First-principles data

Task: estimate the r²SCAN result for interstitial Fe in monoclinic HfO2 (P21/c) (net spin 4 μB at charge +2 and 3 μB at charge +1) (remark: the spin is unsure; a lower electronic state was found; from an extrapolated curve; such barriers missed their lab check, and real ones can be far lower).
Answer: classical barrier for electron capture at charge state +2 (configuration-coordinate diagram) 0.46 eV